crystal; theory; theoretical density [g/cm³]; formation energy ΔEcp relative to the most competing phases [meV/atom]; crystal binding energy relative to isolated atoms [eV atom⁻¹]; lab value
trirutile Cr₂WO₆; r2SCAN+rVV10; 6.90; -24; 6.11; density 6680 kg/m³, or 6.68 g/cm³